First-principles data

Crystal	Space group	System	Theory	Remark	Result
a free-standing (0001) film of 6 cation layers cut from wurtzite (P63mc) GaN	-	2×2 cell, with 3 × (Cl⁻ added on the positive face and H⁺ added on the negative face) per 35 Å² cell	r2SCAN+rVV10	not checked against measurements	mean bond length of Cl bound to 1 cation (at the polarization's positive face) 2.20 Å; mean Bader charge of Cl bound to 1 cation (at the polarization's positive face) -0.60 e; mean d(M–Cl_2c) at the P⁺ surface 2.41 Å; mean QTAIM charge of Cl with 2 nearest-neighbour cations at the polarisation's positive face -0.56 e; mean d(M–N_4c) at the P⁺ surface 1.96 Å; mean QTAIM charge of N with 4 nearest-neighbour cations at the polarisation's positive face -1.59 e
bare Ru(0001)	-	reaction C4H7O* + H2O → butanal + OH* at a full inhibitor layer of butanal (bound by butanal → C4H7O* + ½ H2; 3.8 per nm²), 1.57 nm² cell	r2SCAN+rVV10	this method missed its lab check on layers' densities and losses; includes a rearrangement of the surface	E_a from the adsorbed state 0.59 eV
reaction WCl2Br2⁺(g) → WClBr2⁺(g) + Cl(g)	-	-	ωB97M-V//ωB97X-D3(BJ)	not checked against measurements; a ground state's spin is unsure	energy of dissociation at 0 K 3.88 eV
orthorhombic-phase (100) HfO2 on top of a-SiO2	-	Si atom (bonded to 5 O at 1.66 to 1.82 Å; bonded to the added O; 3.4 Å into the amorphous SiO2 from the interface) at interstitial O (charge -2; 4.1 Å into the amorphous SiO2 from the interface) in a stack	r2SCAN ΔSCF on HSE06 geometries	atoms' shifts narrowly missed their lab check; one small model of the interface; atoms move off their sites; the frozen core made Si's shifts 12% too large in test molecules; not converged with the cell's size	Si 2p BE shift vs. the same atom without the defect -1.64 eV
low-density amorphous InGaZnO4 (5.24 g/cm³)	-	Ga atom (bonded to 4 O; 3.74 Å from the defect) at an O vacancy holding two H (charge 0; as two H on metals; the missing O was bonded to 2 Ga and 1 Zn; nearest metals Ga at 1.9 Å, Zn at 2.1 Å, Ga at 2.2 Å, In at 3.4 Å and Ga at 3.7 Å)	r²SCAN	not checked against measurements; a learned potential made the glass; with the core hole its sign may differ	Ga 1s binding energy shift in the initial-state approximation, relative to the Ga mean in the pristine film 0.25 eV; Ga 1s BE shift (initial state only, same atom, defective minus pristine) -0.01 eV
aluminum nitride	-	Be substitutional on Al (Be_Al), charge -1, no free-carrier scattering, 1e20 defects/cm³	HSE06 (partly with r2SCAN force constants) + T-matrix and Boltzmann transport	the same calculation in r2SCAN missed its lab check on dopants that give free carriers; the defect's scattering is probably a little low	average rate of phonon scattering by defects at 2 THz 0.089 ns⁻¹; average rate of phonon scattering by defects at 3 THz 0.49 ns⁻¹; average rate of phonon scattering by defects at 4 THz 1.6 ns⁻¹; average rate of phonon scattering by defects at 6 THz 8.6 ns⁻¹; average rate of phonon scattering by defects at 8 THz 50 ns⁻¹; average rate of phonon scattering by defects at 12 THz 100 ns⁻¹
polar orthorhombic (Pca21) ZrO2 with Y on 6.25% of the cation sites and compensating vacancies on 1.56% of the O sites	-	(001) film at -2% biaxial strain, one quasi-random Zr30Y2O63 cell, single domain, axis 1 the long one and 3 along the polarization as counted from fluorite	r2SCAN+rVV10	not checked against measurements	elastic stiffness C11 419 GPa; elastic stiffness C22 379 GPa; elastic stiffness C33 400 GPa; elastic stiffness C23 143 GPa; elastic stiffness C13 137 GPa; elastic stiffness C12 194 GPa
substitutional Cl at a site 2.2 Å below the Ir(111) surface	-	-	rev-vdW-DF2	this method missed its lab check on pure metals	substitutional formation energy E_f (μ_Cl from gaseous HCl minus 1/2 H2, μ_Ir from bulk solid Ir) 4.47 eV; seg. energy (ref. like site at depth 4.4 Å, negative favors this site) -0.36 eV
TiBr4 adsorbed on Si-terminated C54-TiSi2(111) precovered with 8.8 Br per nm²	-	1.36 nm² cell	optB88-vdW//rev-vdW-DF2	the same calculation in rev-vdW-DF2 missed its lab check on clean surfaces; the surface itself rearranges; it may split as it lands; an adsorbed state may be short-lived; the layer has a lower arrangement that the search missed; the search may have missed a lower arrangement of the layer; may include a further rebuilding of the surface; the layer is metastable; it binds differently on the clean surface	change in adsorbate binding energy from the clean surface (positive = weakened, negative = strengthened) 0.34 eV
amorphous SiO2 with 4.1 OH per 100 Å² of surface	-	reaction Mo(CO)6 → Mo(CO)5* + CO at a full inhibitor layer of butyltrihydroxysilane (bound by Si(nBu)(OH)3 + H* → SiC4H11O2* + H2O; 2.8 per nm²), 1.45 nm² cell	HSE06-D3(BJ)//r2SCAN+rVV10	not checked against measurements; one patch of a glass that a learned potential made; the slab has a lower form	energy change of reaction from isolated reactants to adsorbed products 1.20 eV; reaction energy including product desorption, relative to the separated reactants 1.57 eV
adsorbed Ni(CH3CH(CH3)NCHCHNC(CH3)CH3) on Ni(111)	-	-	rev-vdW-DF2	this method missed its lab check	formation energy taking Ni(s), CH4(g), NH3(g) and H2(g) as the reference states 6.92 eV
rutile TiO2 with 1 Ti replaced by Er and 1 by Ta in a supercell of 8 formula units	-	lowest arrangement found, stress-free, space group Cm, the ideal rutile cell's axes a ≤ b	DFT-LDA	not checked against measurements; the cell is polar, so this may be a frozen ferroelectric's response; undoped rutile TiO2 comes out much too soft; includes local shifts around the defects	ionic polarisation using formal charges 3.0 μC/cm2
the gas-phase reaction MoCp2 + SiH3OH → MoH(OSiH3)Cp2	-	second reactant: a molecular model of a lone silanol, in its smallest model; surface modeled: silica	r2SCAN-D4//ωB97X-D3(BJ)	not checked against measurements	ΔH_r(T = 298 K) -124.8 kJ mol⁻¹
the gas-phase reaction P(NMe2)3 → PH(NMe2)2 + MeN=CH2	-	-	PBE0-D3(BJ)	not checked against measurements	enthalpy of activation at 298 K (one step) 252.2 kJ mol⁻¹; one-step entropy change on activation at 298 K and 1 bar 5 J/(mol K)
reaction GeHF2Cl(g) + e⁻ → GeHFCl⁺(g) + F⁻(g) + e⁻	-	-	CCSD(T)//ωB97X-D3(BJ)	not checked against measurements	thermochemical reaction threshold ΔE(0 K) 10.62 eV
ferroelectric orthorhombic hafnia	-	Ni interstitial defect (Ni_i)	HSE	a lower state may be missing; this method missed its lab check on levels	E_ZPL (electron capture, initial charge +2) 3.35 eV; Franck–Condon shift for electron capture at charge +2 1.76 eV; average phonon energy for electron capture in charge state +2 50 meV; Huang–Rhys factor (lower bound) for electron capture in the +2 charge state 35.2; classical electron capture barrier ΔE_b (initial charge +2) 0.36 eV; luminescence band maximum for radiative capture of an electron by the defect with charge +2 1.59 eV
NiSi2	Fm-3m	P on Si's site	r²SCAN	not checked against measurements	one third of the trace of the isotropic elastic dipole tensor, Tr(P)/3 (positive if the defect expands the lattice) 1.8 eV
oxidative attack of H2O2 together with HCl on the Si–Si bond of the silicon model cluster Si(OH)3-SiH3 in water	-	3 further explicit waters, etchant at 1 mol/L, its parts already together, multistep oxidation	PBE0-D3(BJ)/SMD//B3LYP-D4	this method missed its lab check	Gibbs free energy of association of the separated reactants into the reactant complex at 25 °C 1.1 kJ mol⁻¹; first transition-state free energy referenced to the reactants at infinite separation (silicon–oxygen bond formation, 25 °C) 62.0 kJ mol⁻¹; ΔG of the first intermediate (adduct) vs. separated reactants at 25 °C 53.1 kJ mol⁻¹; relative Gibbs energy of TS2 (hydrogen transfer, 25 °C, separated reactants as zero) 53.6 kJ mol⁻¹; Gibbs free energy of the second intermediate (adduct) relative to the separated reactants at 25 °C 53.1 kJ mol⁻¹; Gibbs energy of the third transition state relative to the separated reactants (Si-O forms, Si-Si breaks, O-O breaks and H transfer, 25 °C) 74.7 kJ/mol
Si atom occupying the N lattice site of a freestanding h-BN single layer	-	-	HSE	such values missed their lab check	(+1/0) donor level above the valence band 0.22 eV; Fermi-level position of the +1/0 charge-state transition, with the vacuum level as zero -6.35 eV; acceptor ionization energy (0/-1) 3.26 eV; Fermi-level position of the 0/-1 charge-state transition, with the vacuum level as zero -3.31 eV
gaseous RhOI2⁻	-	triplet, anion of: diiodooxorhodium	ωB97X-D3(BJ)	-	ZPE 0.099 eV
antiparallel bilayer of WSi2N4 on MoSi2N4 in AbBcBbA BaAcAaB stacking	-	sites lettered from the bottom, anions in capitals, strained to a common lattice	r2SCAN+rVV10	not checked against measurements	vdW gap d_vdW (atomic plane to atomic plane) 2.899 Å; potential step (top vacuum minus bottom vacuum) 1.0 mV; interlayer C-mode frequency (rigid-layer approximation) 23.0 cm-1; rigid-layer breathing mode frequency 33.0 cm-1; Δn_e transferred from the lower to the upper layer -0.03 ×10¹² cm⁻²
amorphous In-Ga-Zn oxide (In:Ga:Zn = 2:1:1)	-	O atom (bonded to 1 Ga and 3 Zn at 1.84 to 2.49 Å), defect-free, quenched sample 3	LAK on r2SCAN geometries	such values missed their lab check; a learned potential made the glass	¹⁷O quadrupole coupling constant (C_Q) 4.06 MHz
(110) surface of molybdenum with a 2×1 superstructure of oxygen in threefold hollows at half-monolayer coverage	-	surface Mo atom (bonded to O and 10 Mo, and to C of the adsorbate; 1.1 Å below the adsorbate-free surface's top heavy atom) beside intact adsorbed 3-hexyne, coverage 0.89 per nm²	PBEsol ΔSCF on r2SCAN+rVV10 geometries	its lab check passed, but had no case like this; a bond of the surface opens	Mo 3d5/2 BE (vs. E_F, one-point calibration to experiment) 228.18 eV; Mo 3d5/2 core-level shift with respect to the substrate line 0.28 eV
β-gallium(III) oxide	-	O self-interstitial (O_i), charge +1, spin 1/2, about C1 symmetry, nucleus: O with 3 Ga at 1.84 to 1.96 Å, 2.44 Å from the atom with the most spin	HSE	-	¹⁷O isotropic hyperfine coupling constant -2.62 MHz; axial component of the ¹⁷O hyperfine tensor, (A∥ − A_iso)/2 -2.45 MHz; nuclear quadrupole coupling constant of ¹⁷O 5.17 MHz; nuclear quadrupole coupling asymmetry η 0.69; net spin within the atom's Voronoi cell 0.011 electrons; p-orbital spin population in the atom's PAW sphere 0.010 electrons